Compound	Space group	Functional	Result
Zr2Zn3Al	R-3m	r²SCAN	largest atomic moment 0.54 μB; magnetisation 0.00 T; size of the spin polarisation at Fermi level 0.00 %; lead of parallel spins over the best other order -5 meV per magnetic atom
Li$_{2}$FeSiO$_{4}$	Pmn2$_{1}$	r2SCAN+U	largest atomic moment 3.34 μB; magnetisation 0.00 T; lead of parallel spins over the best other order -4 meV per magnetic atom
CuNiV$_{4}$O$_{12}$	P$\bar{1}$	r2SCAN+U	largest atomic moment 1.68 μB; magnetisation 0.00 T; lead of parallel spins over the best other order -2 meV per magnetic atom
Ba$_{3}$BiRuIrO$_{9}$	Cc	r²SCAN	largest atomic moment 1.16 μB; magnetisation 0.00 T; lead of parallel spins over the best other order -10 meV per magnetic atom